## CaIrGa4 (Pmma), germanium on the gallium site (Ge_Ga) (next to 2 Ca, 8 Ga and 2 Ir), 1 in every 16 substituted
DFT (r2SCAN) results
lattice constant a: 7.875 Å
lattice constant b: 4.031 Å
lattice constant c: 6.903 Å
mean distance from the doped site to its 12 nearest neighbours: 2.931 Å
change in volume per atom: 0.029 %

## YScPt4Al2 (P-6m2), neutral platinum vacancy (V_Pt) (next to 3 Al, 4 Pt, 3 Sc and 1 Y), calculated in a cell of 32 atoms
HSE03 results
density of states within about 0.4 eV of the Fermi level: 0.457 states/eV per atom

## Pb4SnSSe4 (I4/m)
hybrid DFT (HSE06) results
lattice constant a: 9.643 Å
lattice constant c: 6.111 Å
density: 7.572 g/cm³
mean distance to the nearest neighbour: 2.990 Å
shortest distance between two atoms: 2.979 Å

## GaAlS2Se (Cmc21)
MACE-MPA-0+D3(BJ) (machine-learned potential) results
volume: 21.0 Å³/atom